First-principles data

[r2SCAN meta-GGA] Sn solute at the Σ13 (510)/[001] symmetrical tilt grain boundary of bcc Mo, 0.76 nm² per solute atom (remark: this method missed its lab check): E_seg at the most favorable segregation site, relative to a substitutional site in bulk Mo (negative if bound) = -1.19 eV